Calculated properties

Task: estimate the DFT (PBEsol) result for a Cu-on-Cd substitution (site 3 of 3) in Cd5MgS6 in R3, no. 146 (1 in 20).
Answer: substitution energy E_sub 1.72 eV